compound & symmetry & system & theory & remark & result \\
\hline
YRh$_{2}$B$_{2}$ & Fddd & (1 1 0) slab & r2SCAN & - & workfunction 4.44 eV \\
Cs2GaAsS & C2/m, No. 12 & (100)-oriented surface & r²SCAN+rVV10 & about 0.8 eV less on a face of like energy & semilocal ionisation potential IP = E$_{vac}$ − E$_{V}$ 2.56 eV; χ (semilocal DFT) 0.41 eV \\
BaSO$_{4}$ & I4$_{1}$/amd & - & HSE06 & - & theoretical band gap 7.74 eV \\
TaNbO5 & C2 & - & r2SCAN & - & total magnetic moment per atom 0.00 μB per atom \\
Cd$_{2}$Ga$_{2}$Te$_{5}$ & C2 & - & r²SCAN+rVV10 & - & total magnetic moment per atom 0.00 μB per atom \\
half-Heusler TiPtGe & - & - & r2SCAN & - & crystallographic density D$_{x}$ 9.97 g/cm³; energy relative to the most stable decomposition products -232 meV atom⁻¹; cohesive energy per atom 5.72 eV per atom \\
GaAl4Cr2V5O18 & P-1 & - & r²SCANh & - & total magnetic moment per atom 0.00 μB per atom \\
ScGaO$_{3}$ & R3c & - & r2SCAN & - & crystallographic density D$_{x}$ 5.10 g/cm³; energy relative to the most stable decomposition products 57 meV atom⁻¹; cohesive energy per atom 5.99 eV per atom \\
PbCeSi$_{2}$O$_{8}$ & I$\bar{4}$m2 & - & HSE06 & - & theoretical band gap 2.19 eV \\
CaY3CuAu3Si4 & P63/mmc & - & r2SCAN & - & rigidity modulus 51 GPa; modulus of elasticity 129 GPa \\
CuInHfS$_{4}$ & P4$_{1}$22 & - & r²SCAN+rVV10 & - & bulk modulus K 88 GPa \\
LaY$_{2}$Ni$_{2}$CuSi$_{5}$Se & Pmmn & - & r2SCAN & - & formation enthalpy -0.96 eV per atom \\
Ba7SrPb6Ti2O24 & R32 & - & HSE06 & - & mean atomic volume 14.7 Å^3/atom \\
Sc2In2N & R-3m & (0001) surface & r2SCAN & - & surface energy 0.72 J m-2 \\
ordered InTe$_{0.75}$Se$_{0.25}$ & P2/c & - & r²SCAN+rVV10 & - & rigidity modulus 16 GPa; modulus of elasticity 44 GPa \\
KGdO$_{2}$ & R$\bar{3}$m & - & r²SCAN+rVV10 & - & mean atomic volume 16.4 Å^3/atom \\
ordered BeSiSb$_{0.5}$As$_{1.5}$ & P1 & H interstitial & r²SCAN, against HSE06's band edges & - & donor transition level below the conduction band minimum 0.81 eV; depth ΔE of the deepest defect level from the closer of E$_{c}$ and E$_{v}$ 0.62 eV; acceptor level position above E$_{v}$ 0.62 eV; formation energy of interstitial H⁺ with the Fermi level at the valence band maximum 1.34 eV \\
MgCrO$_{4}$ & R$\bar{3}$c & - & HSE06 & - & theoretical minimum vertical gap between the valence and conduction bands 3.92 eV \\
Rb2Sr2GeNb2O10 & I4/mmm & - & r2SCAN & - & formation enthalpy -2.74 eV per atom \\
Pd$_{2}$PtAs & Pnma & - & r2SCAN & - & formation enthalpy -0.26 eV per atom \\
La$_{2}$SnO$_{2}$ & I4/mmm & - & r²SCAN+rVV10 & - & total magnetic moment per atom 0.00 μB per atom \\
Y2NiAl8 & P4/mmm & - & r2SCAN & - & total magnetic moment per atom 0.00 μB per atom \\
AgSbSiO$_{5}$ & Pnna & (2 1 0) slab & r2SCAN & may be polar & surface energy 1.14 J m-2 \\
Cu$_{2}$PtGa & P4/mmm & (1 1 1) slab, sites: 1 & RPA, on RPBE's structures & - & E$_{ads}$(H) from the RPA -0.38 eV \\